Computed values

We ran r²SCAN on triclinic Pd13Se2 (P-1) and found that its density is 11.04 g/cm³, its energy above competing phases is 39 meV/atom, its cohesive energy is 3.97 eV/atom and its states at Fermi level is 0.81 per eV per atom.
We ran r2SCAN+rVV10 on tetragonal LiCaSnN (I4mm) and found that its net moment is 0.00 μB/atom.
When monoclinic Pb4SeBr6 (Cm) is calculated with r2SCAN+rVV10, the energy of formation is -0.96 eV/atom.
When tetragonal CeRh2Au (P4/mmm) is calculated with r²SCAN, the density is 12.94 g/cm³, the energy above competing phases is -30 meV/atom, the cohesive energy is 5.27 eV/atom and the states at Fermi level is 0.65 per eV per atom.
When YAsS (Pnma) is calculated with r2SCAN+rVV10, the density is 5.26 g/cm³, the energy above competing phases is -81 meV/atom, the cohesive energy is 5.33 eV/atom and the states at Fermi level is 0.01 per eV per atom.
When hexagonal Er5Ge3N (P63/mcm) is calculated with r²SCAN, the volume is 20.8 Å³/atom.
When a (111)-oriented eta-carbide Nb3Cr3C surface is calculated with PET-MAD, the adsorption energy of whole H2 by a learned potential, which relaxed the structures is -0.32 eV.
We ran r²SCAN on rhombohedral Sc4Sb3Se (R-3m) and found that its bulk modulus is 73 GPa.
We ran r²SCAN on hexagonal Er3NiCu2Al3 (P-62m) and found that its root-mean-square Fermi velocity is 4.17 10⁵ m/s.
We ran r²SCAN on triclinic CoAl24B7N32 (P1) and found that its volume is 9.7 Å³/atom.
We ran the study of adsorption in HSE06+D4 (starting from r2SCAN's structures) on a (010)-oriented orthorhombic Zr2S surface (Pnnm) and found that its adsorption energy of H by HSE06+D4 is -1.44 eV.
We ran r2SCAN-L on rhombohedral AlSiS (R-3m) (element: Si) and found that its change of ²⁹Si's mean shielding with volume is -2.02 ppm per % and its largest span of ²⁹Si's shielding is 44 ppm.
When Be15VO16 (P1) is calculated with r²SCAN, the volume is 7.2 Å³/atom.
When tetragonal Mg3BeSe4 (I-42m) is calculated with HSE06+D3, the volume is 22.8 Å³/atom.
When a (0001)-oriented trigonal Bi3Te2Se surface (P-3m1) is calculated with r2SCAN+rVV10, the surface energy is 0.15 J/m2.
When YPd2Sn (Fm-3m) is calculated with GGA-PBEsol, the shear modulus is 23 GPa and the Young's modulus is 66 GPa.